According to HSE, a chlorine-on-carbon substitution paired with a vanadium-on-silicon substitution in 4H-silicon carbide (4H, charge 0, S=1, C_k and Si_k sites, nearly Cs-symmetric) has a summed spin population Σρ(C) of 0.05 electrons, a summed spin population Σρ(Cl) of 0.03 electrons, a summed spin population Σρ(Si) of 0.10 electrons and a summed spin population Σρ(V) of 1.82 electrons.